Computed values

formula, space group, system, theory, cell parameter a [Å], unit-cell parameter b [Å], c [Å], calculated density [g/cm³], mean nearest-neighbour distance [Å], minimum distance from O to its nearest neighbors [Å]
AlGa₃O₆, "Cm, #8", +1% isotropic strain within the (100) plane, PBE, 12.19, 3.070, 5.897, 5.159, 1.881, 1.861